We ran r2SCAN on GaSb (F-43m) with Sn on 3.12% of the Ga sites (5.5×10²⁰ cm⁻³) (periodic array of neutral dopants, at the undoped r2SCAN+rVV10 lattice, no spin-orbit coupling) (remark: not checked against measurements) and found that its L-valley offset from the conduction band edge in the undoped material is 0.194 eV, its change from undoped to doped in the band-edge-referenced energy of the L conduction valley is -0.016 eV, its EΔ − E_CBM (undoped, valley at k = 0.81 kX) is 0.557 eV and its change from undoped to doped in the band-edge-referenced energy of the conduction valley 0.81 of the way from the zone centre to X is -0.016 eV. We ran TASK on r2SCAN geometries on Ge-substituted GaP (F-43m, 1.56% Ge occupancy on the Ga site, 3.9×10²⁰ cm⁻³) (periodic array of neutral dopants, at the undoped r2SCAN lattice, no spin-orbit coupling) (remark: not checked against measurements; its carriers are neither clearly free nor bound) and found that its L-valley offset from the conduction band edge in the undoped material is 0.232 eV and its Γ-valley energy relative to the conduction band minimum in the undoped host is 0.797 eV. We ran HSE06 on r2SCAN geometries on GaP (F-43m) with Sn on 6.25% of the Ga sites (1.5×10²¹ cm⁻³) (periodic array of neutral dopants, at the undoped r2SCAN lattice, no spin-orbit coupling) (remark: not checked against measurements) and found that its L-valley offset from the conduction band edge in the undoped material is 0.238 eV, its change from undoped to doped in the band-edge-referenced energy of the L conduction valley is 0.036 eV, its Γ-valley energy relative to the conduction band minimum in the undoped host is 0.505 eV and its doping-induced shift of the Γ valley relative to the conduction band edge is 0.042 eV. We ran LAK on r2SCAN geometries on Hf-doped GaAs (F-43m, 6.25% of Ga sites substituted, 1.4×10²¹ cm⁻³) (periodic array of neutral dopants, at the undoped r2SCAN lattice, no spin-orbit coupling) (remark: not checked against measurements) and found that its L-valley offset from the conduction band edge in the undoped material is 0.276 eV and its change from undoped to doped in the band-edge-referenced energy of the L conduction valley is -0.085 eV.